## As vacancy near the As-terminated GaAs(001)/Al₂O₃ interface, 9.4 Å into the GaAs from interface 1, the upper As-terminated (001) face of GaAs against Al2O3, at a site bonded to 4 Ga
HSE results
remark: one site in one model; a metastable level; the defect moves or rebonds away from this site; not converged with the cell's size; this method missed its lab check
transition level above valence band of GaAs (-1/-2): 1.23 eV
transition level below conduction band of GaAs (-1/-2): 0.02 eV
transition level above valence band of amorphous Al2O3 (-1/-2): 5.14 eV
transition level below conduction band of amorphous Al2O3 (-1/-2): 0.29 eV
transition level above valence band of GaAs (-2/-3): 0.69 eV
transition level below conduction band of GaAs (-2/-3): 0.55 eV

## As dangling bond (backed by three Ga) with added OH near the interface of HfO2 on GaAs(110), d = 1.1 Å from interface 2 into GaAs, lower GaAs(110)/HfO₂ interface
TASK results
remark: one site in one model; one charge is only metastable; a lower structure may be missing; the passivant also bonds to other atoms; the passivant doesn't stay bonded at the defect; the defect moves or rebonds away from this site; its depth differs with its charge; the same calculation in HSE06 missed its lab check
transition level above valence band of GaAs (0/-1): -0.70 eV